First-principles data

formula; case; theory; remark; result
Al(CH3CH(CH2)CH3)(Cp)* → Al(Cp)* + CH3CH(CH2)CH3* on Al/Ir-terminated IrAl(110); -; RPBE//rev-vdW-DF2; no saddle, as the path falls straight to the products; energy barrier of the proposed pathway from the adsorbed reactant 1.09 eV
the reaction MoO2(acac)* → MoO2* + acac* on Mo(111); acac: acetylacetonate; r2SCAN+rVV10//rev-vdW-DF2; "the same calculation in rev-vdW-DF2 missed its lab check; an earlier saddle may be higher; no saddle, and the path may rise further"; energy barrier of the proposed pathway from the adsorbed reactant 0.65 eV
reaction Ru(cyclo[CH2CHCHCHCHCH])(PhEt)* → Ru(PhEt)* + cyclo[CH2CHCHCHCHCH]* on Ru(10-15); PhEt: ethylbenzene; rev-vdW-DF2; "this method missed its lab check; the barrier may be far too high, as the path may not begin at the reactant's lowest pose; no saddle, as the path falls straight to the products"; energy barrier of the proposed pathway from the adsorbed reactant 0.52 eV
decomposition of surface-bound SiH2 to surface-bound SiH and hydrogen adatom on Ir(111); -; r2SCAN+rVV10//rev-vdW-DF2; "the same calculation in rev-vdW-DF2 missed its lab check; no saddle was found on the path"; energy barrier of the proposed pathway from the adsorbed reactant 0.00 eV
fragmentation of surface-bound Rh(cyclo[CCHCHCHCH])(cod) into Rh(cod) and cyclo[CCHCHCHCH] adsorbates on rhodium (211); cod: 1,5-cyclooctadiene; rev-vdW-DF2; "this method missed its lab check; no saddle, and the path may rise further"; energy barrier of the proposed pathway from the adsorbed reactant 0.54 eV
surface reaction SiHI3* → SiHI2* + I* on the Si-terminated MnP-type RhSi(011) surface (axes b < a < c); -; rev-vdW-DF2; "this method missed its lab check; no saddle was found on the path; the top lies below the separated reactants or products"; "energy barrier of the proposed pathway from the adsorbed reactant -0.04 eV; energy of the highest point on the proposed path relative to the gas-phase reactant -0.92 eV"
AlH(CH3)2F* → Al(CH3)2F* + H* on the Al-terminated Al3Ta(110) surface; -; RPBE//rev-vdW-DF2; "an earlier saddle may be higher; no saddle was found on the path; the top lies below the separated reactants or products"; energy barrier of the proposed pathway from the adsorbed reactant 0.44 eV
surface reaction AlH2* → AlH* + H* on the Al-terminated γ-TiAl(110) surface; -; optB88-vdW//rev-vdW-DF2; "the same calculation in rev-vdW-DF2 missed its lab check; no saddle was found on the path"; energy barrier of the proposed pathway from the adsorbed reactant 0.06 eV
the reaction Al(CH3CH(CH2)CH3)2F* → Al(CH3CH(CH2)CH3)2* + F* on Al/Ni-terminated NiAl(110); -; RPBE//rev-vdW-DF2; "no saddle was found on the path; the top lies below the separated reactants or products"; "energy barrier of the proposed pathway from the adsorbed reactant 0.33 eV; energy of the highest point on the proposed path relative to the gas-phase reactant 0.16 eV"
splitting of chemisorbed SiCl2CH3 into adsorbed SiClCH3 and a chlorine adatom on Si-terminated WSi2(112) with the tetragonal structure; -; rev-vdW-DF2; "this method missed its lab check; no saddle, as the path falls straight to the products"; energy barrier of the proposed pathway from the adsorbed reactant 0.20 eV
decomposition of adsorbed MoO2 to adsorbed MoO and adsorbed O on silicon-terminated tetragonal MoSi2(112) with 16.9 extra silicon atoms preadsorbed per square nanometer; simulation cell of 1.24 nm² in the surface plane; optB88-vdW//rev-vdW-DF2; "the same calculation in rev-vdW-DF2 missed its lab check on clean surfaces' barriers; the surface itself rearranges; the layer rearranges into a lower form than its reference; the layer has a lower arrangement that the search missed; the barrier may be far too high, as the path may not begin at the reactant's lowest pose; counts from the reactant's rearranged layer; no saddle was found on the path"; "energy barrier of the proposed pathway from the adsorbed reactant 1.31 eV; E_max(proposed path) − E(separately adsorbed products) 1.28 eV"
the reaction Ti(HF)(NH)F2* → Ti(NH)F2* + HF* on N/Ti-terminated TiN(100); -; rev-vdW-DF2; "this method missed its lab check; freeing the products takes more than this barrier; no saddle, as the path falls straight to the products; a reactant or product has no intact minimum"; energy barrier of the proposed pathway from the adsorbed reactant 0.11 eV
the reaction SiI2N(C(CH3)(NCH3))(CH3)* → SiIN(C(CH3)(NCH3))(CH3)* + I* on Si-terminated IrSi(011) (axes b < a < c); -; r2SCAN+rVV10//rev-vdW-DF2; "the same calculation in rev-vdW-DF2 missed its lab check; no saddle, as the path falls straight to the products"; energy barrier of the proposed pathway from the adsorbed reactant 0.07 eV
elementary step CH3CH2NHCH3* → CH3CHNHCH3* + H* at the Ni/Si-terminated (111) surface of NiSi; -; rev-vdW-DF2; "this method missed its lab check; a much lower path may exist; no saddle was found on the path"; "energy barrier of the proposed pathway from the adsorbed reactant 1.27 eV; energy of the highest point on the proposed path relative to the gas-phase reactant -0.30 eV"
the reaction Al(CH3CH(CH2)CH3)3* → Al(CH3CH(CH2)CH3)2* + CH3CH(CH2)CH3* on Al-terminated θ-CuAl2(001) precovered with 1.6 CH3CH(CH2)CH3 per nm²; 1.83 nm² cell; optB88-vdW//rev-vdW-DF2; "the same calculation in rev-vdW-DF2 missed its lab check on clean surfaces' barriers; the layer rearranges into a lower form than its reference; an adsorbed state may be short-lived; it may split as it lands; counts from the reactant's rearranged layer; the top may be too high, as its layer is in a higher form than the reactant's; no saddle, as the path falls straight to the products"; energy barrier of the proposed pathway from the adsorbed reactant 0.25 eV
reaction AlCpI2* → AlCpI* + I* on Al/Co-terminated CoAl(110); -; RPBE//rev-vdW-DF2; "a bond is so stretched that an adsorbate may be little more than its pieces; close to its periodic image, so may depend on the cell's size; the barrier may be far too high, as the path may not begin at the reactant's lowest pose; no saddle was found on the path"; energy barrier of the proposed pathway from the adsorbed reactant 0.78 eV
reaction MoH2(Cp)* → MoH2* + (Cp)* on Mo/N-terminated β-Mo2N(001); -; rev-vdW-DF2; "this method missed its lab check; no saddle, and the path may rise further"; energy barrier of the proposed pathway from the adsorbed reactant 1.37 eV
the reaction Al(CH3)2F* → Al(CH3)F* + CH3* on W(110); -; rev-vdW-DF2; "this method missed its lab check; a bond is so stretched that an adsorbate may be little more than its pieces; no saddle, as the path falls straight to the products; the top lies below the separated reactants or products"; energy barrier of the proposed pathway from the adsorbed reactant -0.03 eV
SiClN(CH3)2* → SiN(CH3)2* + Cl* on the Si-terminated CoSi2(111) surface; -; r2SCAN+rVV10//rev-vdW-DF2; "the same calculation in rev-vdW-DF2 missed its lab check; no saddle was found on the path"; energy barrier of the proposed pathway from the adsorbed reactant 0.72 eV
reaction Ta(N(CH3)2)3(NH)* → Ta(N(CH3)2)2(NH)* + N(CH3)2* on N-terminated ε-TaN(10-11); -; RPBE//rev-vdW-DF2; no saddle was found on the path; energy barrier of the proposed pathway from the adsorbed reactant 0.36 eV
reaction NbH(Cp)* → NbH* + (Cp)* on Si-terminated NbSi2(10-12); -; r2SCAN+rVV10//rev-vdW-DF2; "the same calculation in rev-vdW-DF2 missed its lab check; no saddle, and the path may rise further"; energy barrier of the proposed pathway from the adsorbed reactant 2.70 eV